Computed values

crystal, symmetry, case, theory, remark, result
TiVSi4(010), P2_1/m, 3.6 Å film, PBEsol, -, density of states within about 0.2 eV of the Fermi energy 0.572 states/eV per atom
Li2CuMoWO8, P1, "neutral Cu-on-Li antisite (site 2 of 2), 26-atom cell, from the pure elements", r2SCAN+rVV10, doubtful: it includes the strain energy of another functional's geometry, energy of formation 3.22 eV
Nb2GeS, Imm2, "(010) surface, 6.9 Å film", PBEsol, -, density of states within about 0.2 eV of the Fermi energy 0.496 states/eV per atom
MgAu2Al, P6_3/mmc, -, PBE+D3, -, density of states within about 0.2 eV of the Fermi energy 0.219 states/eV per atom
PtNiSi2, Pmn21, "(100) surface, 5.2 Å film", PBE, -, density of states within about 0.2 eV of the Fermi energy 0.447 states/eV per atom
HfSiO4(100), Pmn2_1, 4.5 Å film, HSE06@PBE, -, E_vac − E_CBM 3.01 eV
SnSi7, Cm, "Ga substituting for Si (site 1 of 7), 3.57% Ga", PBEsol, doubtful, mean dopant-site bond length (CN = 4) 2.466 angstrom
In2GaAlP4, Pmm2, -, PET-OMat-S (machine-learned potential), -, volume 23.5 Å3/atom